First-principles data

Calculations on an ordered monolayer of the phosphonic acid C12H27O3P (R-PO(OH)2 → RPO3H* + ½ H2, R = dodecyl) on bare Co(0001) (4.76 molecules per nm², 1 per cell) with BEEF-vdW on rev-vdW-DF2 geometries (remark: not checked against measurements; uncertain by about 0.2 μB) yield an adsorption-induced change in the spin magnetic moment of the ferromagnetic slab of 0.0 μB per molecule. Calculations on one impact of a neutral 6.8 eV Xe atom on clean (111) surface of platinum (angle to normal: 45°, impact parameters: 0.44 Å and 1.89 Å (two top-layer Pt atoms), slab temperature: 0 K) with r²SCAN molecular dynamics (remark: not checked against measurements; one trajectory, not a mean) yield a number of substrate bonds left broken of 0.00. Calculations on Mn in place of Ti at the head-to-tail 90° domain wall on (101) in tetragonal PbTiO3 (charge 0, defect at (0.5, 0.5, 0.5) of the non-polar parent's cell, one defect per 89 Å² of wall) with LDA on r²SCAN+rVV10 geometries (remark: not checked against measurements) yield a defect-to-DW binding energy (positive means attraction) of 0.077 eV and an absolute energy difference between the two domains of 0.006 eV. With transition-state theory on HSE06-D3(BJ)//r²SCAN+rVV10, we obtain for tricarbonyl(cycloheptatriene)molybdenum adsorbed on β-Si3N4(0001) with 6.0 OH and 6.0 NH per nm² (1.50 nm² cell) (remark: not checked against measurements; the slab has a lower form) an Arrhenius activation energy of molecular desorption at 250 °C of 0.71 eV, a log10(k_des/s⁻¹) for molecular desorption at 150 °C of 9.6, a log10(k_des/s⁻¹) for molecular desorption at 250 °C of 11.3, a log10(k_des/s⁻¹) for molecular desorption at 350 °C of 12.3 and a log10(k_des/s⁻¹) for molecular desorption at 450 °C of 13.1. With optB88-vdW//rev-vdW-DF2, we obtain for *Mo(NH2)Cl3 + *H → *Mo(NH2)Cl2 + *HCl over Mo/N-terminated β-phase Mo2N(001) (remark: this method puts whole depositions too far uphill) a reaction energy for separately adsorbed reactants and products of 2.06 eV. With DFT (PBEsol), we obtain for a perfect crystal of fcc Ir (uniaxial tensile strain perpendicular to (113) at 0 K, no Poisson contraction or shear, minimal cell precluding slip, positive in tension) a normal stress at 18% elongation of 53.6 GPa, a normal stress at 19.5% elongation of 53.7 GPa, a normal stress at 20.25% elongation of 53.7 GPa, a normal stress at 21% elongation of 53.6 GPa, a normal stress at 24% elongation of 52.8 GPa and a normal stress at 27% elongation of 51.6 GPa. Calculations on a Zn atom (bonded to 4 O; 3.57 Å from the defect) at an O vacancy (charge 0; the missing O was bonded to 1 In, 2 Ga and 1 Zn; nearest metals Ga at 1.7 Å, Ga at 1.7 Å, Zn at 1.8 Å, In at 2.7 Å and Ga at 3.2 Å) in non-crystalline In–Ga–Zn oxide with [In]:[Ga]:[Zn] = 1:3:6 with LAK on r²SCAN geometries (remark: such values missed their lab check; a learned potential made the glass) yield a ⁶⁷Zn quadrupolar coupling constant C_Q of 42.7 MHz. With scalar-relativistic CCSD(T), we obtain for the phosphorus–gallium neutral-atom pair in isolation (most stable electronic state found, E = 0 for the dissociated atoms) (remark: not checked against measurements) an interatomic potential at 0.5 Å of 913.4 eV, an interatomic potential at 0.6 Å of 518.2 eV, an interatomic potential at 0.7 Å of 290.3 eV, an interatomic potential at 0.8 Å of 169.3 eV, an interatomic potential at 0.9 Å of 103.8 eV and an interatomic potential at 1 Å of 66.15 eV.